First-principles data

EAM (force field) predicts that AlCu (R-3m) (+1.2% uniaxial deformation along [0001]) has a lowest zone-center optical phonon frequency (negative if imaginary) of 156.5 cm-1.
PET-OMat-S (machine-learned potential) predicts that MgSnO3 (R3c) (-1% uniaxial deformation along [0001]) has a lowest zone-center optical phonon frequency (negative if imaginary) of 179.0 cm-1.
PET-OMat-S (machine-learned potential) predicts that InGaPAs (P-4m2) (-3.6% biaxial strain in the (110) plane, other dimensions held) has a lowest zone-center optical phonon frequency (negative if imaginary) of 44.26 cm-1.
WC gives gray antimony (Sb) a lowest zone-center optical phonon frequency (negative if imaginary) of 87.40 cm-1.
DFT-PBEsol predicts that ZrN (P63/mmc) (+1% uniaxial strain along [0001]) has a lowest zone-center optical phonon frequency (negative if imaginary) of 121.4 cm-1.
DFT-PBEsol gives HfZrCN (P3m1) a lowest zone-center optical phonon frequency (negative if imaginary) of 164.8 cm-1.
PET-OMat-S (machine-learned potential) predicts that PbSi4C5 (R3m) (under biaxial strain of -3.6% in the (0001) plane, other dimensions fixed) has a lowest zone-center optical phonon frequency (negative if imaginary) of 66.61 cm-1.
SevenNet-0 (machine-learned potential) predicts that InAg3O2 (R-3m) has a lowest zone-center optical phonon frequency (negative if imaginary) of 35.32 cm-1.
DFT-PBE gives SnS2 (I-42d) (remark: doubtful: it relaxed to a cell whose proportions differ from the given one's by over 8%) a lowest zone-center optical phonon frequency (negative if imaginary) of 65.68 cm-1.
MACE-MPA-0 (machine-learned potential) predicts that Au4InP (F-43m) has a lowest zone-center optical phonon frequency (negative if imaginary) of -109.1 cm-1.
DFT (LDA) predicts that NiO (P42/mmc) (+2% uniaxial strain along [100]) has a lowest zone-center optical phonon frequency (negative if imaginary) of 222.3 cm-1.
DFT (r2SCAN) predicts that Th2Ag (I4/mcm) (in the unit cell of Th2Cu) has a lowest zone-center optical phonon frequency (negative if imaginary) of 65.69 cm-1.
DFT-PBE gives SiP2O7 (P63/m) a lowest zone-center optical phonon frequency (negative if imaginary) of 94.64 cm-1, a direction-averaged optical dielectric constant of 2.607, a n_avg (long-wavelength limit, mean over directions) of 1.615 and a birefringence Δn (ne − no) of 0.003.
DFT-PBE predicts that wurtzite GaP (P63mc) (+1.5% biaxial strain in the (0001) plane, other dimensions held) has a lowest zone-center optical phonon frequency (negative if imaginary) of 78.24 cm-1.
DFT-PBEsol gives Au2PdIn (P4/mmm) (ε_biax = -3% in the (001) plane) a lowest zone-center optical phonon frequency (negative if imaginary) of 65.76 cm-1.
DFT-PBEsol gives Al2ScN3 (P3m1) a lowest zone-center optical phonon frequency (negative if imaginary) of 79.04 cm-1, a direction-averaged optical dielectric constant of 5.533, a n_avg (long-wavelength limit, mean over directions) of 2.352 and a birefringence Δn (ne − no) of -0.012.
MACE-MPA-0+D3(BJ) (machine-learned potential) predicts that CuAu-ordered GaAlN2 (P-4m2) (ε_biax = -1% in the (001) plane) has a lowest zone-center optical phonon frequency (negative if imaginary) of 242.9 cm-1.
PET-OMat-S (machine-learned potential) predicts that TaWMoP3 (P3m1) has a lowest zone-center optical phonon frequency (negative if imaginary) of 120.4 cm-1.
MACE-MPA-0 (machine-learned potential) gives HfN (P63/mmc) a lowest zone-center optical phonon frequency (negative if imaginary) of 80.18 cm-1.
DFT-PBEsol gives hexagonal ZrP (P63/mmc) a lowest zone-center optical phonon frequency (negative if imaginary) of 109.5 cm-1.
PET-OMat-S (machine-learned potential) gives Li2MnN2 (P-3m1) (-1.5% uniaxial deformation along [1-100]) a lowest zone-center optical phonon frequency (negative if imaginary) of 293.7 cm-1.
revPBE+D3(BJ) predicts that 1T-SnSe2 (+2.25% axial strain along [11-20] at fixed cross-section) has a lowest zone-center optical phonon frequency (negative if imaginary) of 131.9 cm-1.
WC predicts that Sr3ZrTi2O9 (P-3m1) has a lowest zone-center optical phonon frequency (negative if imaginary) of 32.10 cm-1.
TPSS gives wurtzite InN (P63mc) a lowest zone-center optical phonon frequency (negative if imaginary) of 80.33 cm-1.
MACE-MPA-0 (machine-learned potential) gives In3AlGaSb5 (Cm) a lowest zone-center optical phonon frequency (negative if imaginary) of 38.59 cm-1.
DFT-PBEsol gives LaAgO2 (R-3m) a lowest zone-center optical phonon frequency (negative if imaginary) of 86.81 cm-1, a direction-averaged optical dielectric constant of 4.923, a n_avg (long-wavelength limit, mean over directions) of 2.219 and a birefringence Δn (ne − no) of -0.077.
PET-OMAD-S (machine-learned potential) gives Pb4SSeTe2 (C2/m) a lowest zone-center optical phonon frequency (negative if imaginary) of 41.17 cm-1.
PET-OMAD-S (machine-learned potential) predicts that Si2CSn (Pmm2) has a lowest zone-center optical phonon frequency (negative if imaginary) of 127.4 cm-1.
SevenNet-l3i5 (machine-learned potential) predicts that BiNiO3 (R3c) (remark: doubtful: it relaxed to a cell whose proportions differ from the given one's by over 8%) has a lowest zone-center optical phonon frequency (negative if imaginary) of -437.5 cm-1.
PET-OMAD-S (machine-learned potential) gives SiSn (Pmma) a lowest zone-center optical phonon frequency (negative if imaginary) of 59.58 cm-1.
DFT-PBEsol predicts that Ga3PSb2 (Imm2) has a lowest zone-center optical phonon frequency (negative if imaginary) of 52.01 cm-1.
DFT-PBEsol gives Mg2CdZnO4 (Pm) (ε_biax = +1.6% in the (001) plane) a lowest zone-center optical phonon frequency (negative if imaginary) of 80.97 cm-1.